Computed values

r²SCAN+rVV10 run on a free-standing (001) film of 7 cation layers cut from tetragonal (P42/nmc) Hf0.5Zr0.5O2, indexed on a 3.6 × 3.6 × 5.2 Å cell, Hf and Zr in alternate planes, bare (remark: not checked against measurements) finished: surface stress component parallel to the 5.06 Å lattice vector (positive = tensile) = 1.99 N/m, surface stress perpendicular to the 5.06 Å cell edge (tensile positive) = 2.09 N/m, absolute shear surface stress along the 5.06 Å lattice vector = 0.03 N/m